DFT results

Calculations on IrAgS4 in P2/m, monoclinic with PET-MAD-S 1.6 (machine-learned potential) yield a bulk modulus B_0 of 59 GPa.